Computed values

Calculations on the etch step CH3Cl(g) → CH3 (on 1 O) + Cl (on 2 Hf) (CH3Cl breaking its C-Cl bond) on bare monoclinic HfO2(001) (1.06 nm² cell) with r2SCAN+rVV10 (remark: the surface is metastable, as it has a lower form) yield a TS Bader partial charge on the reacting Hf atom of 2.67 e, a TS Bader partial charge on the reacting O atom of -1.23 e, a TS Bader partial charge on the reacting C atom of 0.09 e and a TS Bader partial charge on the reacting Cl atom of -0.55 e.
With r2SCAN+rVV10, we obtain for the reaction HfCpCl3 → Hf(C5H5)Cl2* + Cl* (HfCpCl3 = trichloro(cyclopentadienyl)hafnium) at a full inhibitor layer of (dimethylamino)trimethylsilane (bound by SiMe3(NMe2) → SiC5H14N* + ½ H2; 1.9 per nm²), less one molecule per cell, on bare ruthenium(0001) (A = 1.57 nm² per cell) (remark: an unconfirmed saddle) a partial charge of the reacting Hf atom at the transition state from Bader analysis of 1.98 e and a partial charge of the reacting Cl atom at the transition state from Bader analysis of -0.59 e.
With r2SCAN+rVV10, we obtain for the reaction HfI4 → HfI3* + I* at a full inhibitor layer of 3-hexyne (bound by hexyne → C6H9* + ½ H2; 3.4 per nm²), less one molecule per cell, on bare tungsten(110) (A = 1.48 nm² per cell) (remark: an unconfirmed saddle) a partial charge of the reacting Hf atom at the transition state from Bader analysis of 1.77 e and a partial charge of the reacting I atom at the transition state from Bader analysis of -0.35 e.